With HSE06+SOC, we obtain for Al0.1875Ga0.8125N/In0.3125Al0.4375Ga0.25N on Mg0.25Zn0.75O(0001) a calculated E_g(first layer) of 3.33 eV.